Simulation summary

CaIn3Bi2 in C2/c, (110) surface, 11.2 Å film by r²SCAN → average distance from each atom to its closest neighbor 3.056 Å, slab thickness d between the centres of the outermost atoms 10.54 Å, minimum atomic pair distance r_min 2.928 Å